Task: estimate the HSE06 result for a slab model of the (11-20) surface of ordered Ga0.75Al0.25P0.25Sb0.75 (about 8 Å thick (on the ordered crystal's own axes), with As for the outermost Sb).
Answer: electron affinity χ 3.76 eV

Task: estimate the HSEsol result for the (010) facet of CdSnAsSb (Cc) (4.5 Å film).
Answer: electron affinity χ 4.08 eV

Q: What does PBEsol give for the (100) facet of ordered Cd0.2Zn0.8S0.4Se0.6 (Imm2) (3.9 Å film)?
A: The electron affinity χ is 3.47 eV.

Q: What does HSEsol give for a sheet of AgCoCl3?
A: The electron affinity χ is 4.20 eV.

Q: What does HISS+SOC give for the (10-10) surface of Sr3P2 (P-3m1) (8.8 Å film)?
A: The electron affinity χ is 3.30 eV.

Task: estimate the MVS result for the (010) facet of samarium orthoniobate (C2/c) (5.5 Å film).
Answer: electron affinity χ 6.06 eV

Q: What does HSE06 give for a two-dimensional (2D) nanosheet of NiCuC4N4 (remark: doubtful: the run may have ended in a false, metastable or unconverged electronic or spin state)?
A: The electron affinity χ is 5.87 eV.

Task: estimate the HISS+SOC result for the (010) surface of BeGeN2 (Pna21) (14.8 Å film).
Answer: electron affinity χ 2.67 eV